First-principles data

Calculations on the gas-phase reaction WO2F2 → WO2F + F with RPBE//PBE0-D3(BJ) yield a 298 K enthalpy of reaction of 573.1 kJ mol⁻¹.
Calculations on the gas-phase reaction MoH2Cp2 → MoHCp2 + H with r2SCAN-D4//PBE0-D3(BJ) (remark: not checked against measurements) yield a 298 K enthalpy of reaction of 276.3 kJ mol⁻¹.
Calculations on the gas-phase reaction Lu(NMe2)3 → LuH(NMe2)2 + MeN=CH2 with PBE0-D3(BJ) (remark: not checked against measurements) yield a molar enthalpy of reaction, Δ_rH_m, at 298 K of 191.6 kJ mol⁻¹ and a ΔrS(298 K, 1 bar) of 171 J/(mol K).
With r2SCAN-D4//PBE0-D3(BJ), we obtain for the gas-phase reaction TiCl4 → TiCl3 + Cl a 298 K enthalpy of reaction of 404.5 kJ mol⁻¹.
Calculations on the gas-phase reaction Ge(nBu)Cl3 → GeHCl3 + C4H8 (C4H8: 1-butene) with ωB97M(2)//PBE0-D3(BJ) (remark: not checked against measurements) yield a molar enthalpy of reaction, Δ_rH_m, at 298 K of 137.8 kJ mol⁻¹.
Calculations on the gas-phase reaction Se(OtBu)2 → Se(OH)(OtBu) + Me2C=CH2 with r2SCAN-D4//PBE0-D3(BJ) (remark: not checked against measurements) yield a molar enthalpy of reaction, Δ_rH_m, at 298 K of 75.7 kJ mol⁻¹.
Calculations on the gas-phase ligand exchange Ti(N(CH3)2)4 + Al(CH3)3 → Ti(N(CH3)2)3(CH3) + Al(N(CH3)2)(CH3)2 with PW6B95-D3(BJ)//ωB97X-D3(BJ) (remark: not checked against measurements) yield a H(products) − H(reactants) at 298 K of 3.7 kJ mol⁻¹.
Calculations on the gas-phase reaction Al(CH3)ClI → Al(CH3)Cl + I with ωB97M(2)//PBE0-D3(BJ) (remark: not checked against measurements) yield a 298 K enthalpy of reaction of 349.0 kJ mol⁻¹.